Simulation summary

FeRbO6I(11-20) slab in #149, 5.0 Å thick layer by vdW-DF-cx => ionization energy 6.3 eV
GaInSe3 in #11, 2D form, number of layers: 2 by GAM => ionization energy 5.9 eV